First-principles data

- amorphous InGaZnO4, O atom (bonded to 2 In, 1 Ga and 1 Zn; 3.54 Å from the defect) at an O vacancy (charge 0; the missing O was bonded to 3 In and 1 Zn; nearest metals In at 1.3 Å, In at 2.1 Å, Zn at 2.2 Å, In at 2.9 Å and Ga at 3.0 Å): HSE06 on r2SCAN geometries (remark: such values missed their lab check; a learned potential made the glass) oxygen-17 quadrupolar coupling C_Q 1.70 MHz